Crystal & Symmetry & Case & Functional & Result & experimental value \\
\hline
Au$_{2}$CuTi$_{3}$ & P4/nmm, #129 & - & r²SCAN & crystallographic density D$_{x}$ 10.44 g/cm3; energy relative to the most stable decomposition products 10 meV atom⁻¹; cohesive energy of the solid 4.50 eV/atom; density of states at the Fermi level 0.50 per eV per atom & - \\
N$_{2}$Sc$_{2}$Zr & Immm, #71 & - & r²SCAN & crystallographic density D$_{x}$ 4.90 g/cm3; energy relative to the most stable decomposition products 68 meV atom⁻¹; cohesive energy of the solid 6.35 eV/atom; density of states at the Fermi level 0.51 per eV per atom & - \\
ZrVReO8 & P21 & - & r²SCAN+rVV10 & crystallographic density D$_{x}$ 5.55 g/cm3; energy relative to the most stable decomposition products 78 meV atom⁻¹; cohesive energy of the solid 6.22 eV/atom & - \\
TiNb12Se25 & Pm & - & r²SCAN+rVV10 & crystallographic density D$_{x}$ 5.27 g/cm3; energy relative to the most stable decomposition products 50 meV atom⁻¹; cohesive energy of the solid 5.04 eV/atom; density of states at the Fermi level 0.31 per eV per atom & - \\
Ba$_{2}$CuN$_{2}$Ni$_{2}$ & Cmce, #64 & - & r²SCAN & crystallographic density D$_{x}$ 5.82 g/cm3; energy relative to the most stable decomposition products 46 meV atom⁻¹; cohesive energy of the solid 4.28 eV/atom; density of states at the Fermi level 0.30 per eV per atom & - \\
B$_{2}$CaNa$_{3}$Pt$_{6}$ & P6/mmm, #191 & - & r²SCAN & crystallographic density D$_{x}$ 10.32 g/cm3; energy relative to the most stable decomposition products 60 meV atom⁻¹; cohesive energy of the solid 4.86 eV/atom; density of states at the Fermi level 0.27 per eV per atom & - \\
Y4C3 & I-43d & - & r²SCAN+rVV10 & crystallographic density D$_{x}$ 5.39 g/cm3; energy relative to the most stable decomposition products 39 meV atom⁻¹; cohesive energy of the solid 6.20 eV/atom & - \\
KBa2HfTaO7 & P4/nmm & - & r²SCAN & crystallographic density D$_{x}$ 7.10 g/cm3; energy relative to the most stable decomposition products 16 meV atom⁻¹; cohesive energy of the solid 6.51 eV/atom & - \\
Ag$_{2}$Hg$_{2}$S$_{4}$SeSi & P2$_{1}$, #4 & no spin & r²SCAN & crystallographic density D$_{x}$ 5.98 g/cm3; cohesive energy of the solid 2.92 eV/atom & - \\
BCN & Cc, #9 & - & r²SCAN & crystallographic density D$_{x}$ 2.19 g/cm3; energy relative to the most stable decomposition products 90 meV atom⁻¹; cohesive energy of the solid 7.03 eV/atom & BCN (hexagonal): density = 2.257 g/cm³ (powder, X-ray density, sample 1 of 3, X-ray diffraction) \\
B$_{12}$BeH$_{12}$ & C2/c, #15 & - & r²SCAN & crystallographic density D$_{x}$ 1.03 g/cm3; energy relative to the most stable decomposition products -101 meV atom⁻¹; cohesive energy of the solid 4.46 eV/atom & - \\
Ni$_{5}$Pt$_{6}$ & R$\bar{3}$m, #166 & - & r²SCAN & crystallographic density D$_{x}$ 16.25 g/cm3; energy relative to the most stable decomposition products 47 meV atom⁻¹; cohesive energy of the solid 5.30 eV/atom; density of states at the Fermi level 0.59 per eV per atom & - \\
Th2Ge2SiTe & Amm2 & - & r²SCAN & crystallographic density D$_{x}$ 8.54 g/cm3; energy relative to the most stable decomposition products 13 meV atom⁻¹; cohesive energy of the solid 5.31 eV/atom; density of states at the Fermi level 0.34 per eV per atom & - \\
CaO$_{4}$RbV & P2$_{1}$/m, #11 & - & r²SCAN & crystallographic density D$_{x}$ 3.26 g/cm3; energy relative to the most stable decomposition products 12 meV atom⁻¹; cohesive energy of the solid 5.49 eV/atom & - \\
Al$_{6}$Co$_{5}$Mn & Cmmm, #65 & - & r²SCAN & crystallographic density D$_{x}$ 6.03 g/cm3; energy relative to the most stable decomposition products 33 meV atom⁻¹; cohesive energy of the solid 4.50 eV/atom; density of states at the Fermi level 0.24 per eV per atom & - \\
discandium carbide & R$\bar{3}$m, #166 & - & r²SCAN+D4 & crystallographic density D$_{x}$ 3.21 g/cm3; energy relative to the most stable decomposition products -66 meV atom⁻¹; density of states at the Fermi level 0.54 per eV per atom & - \\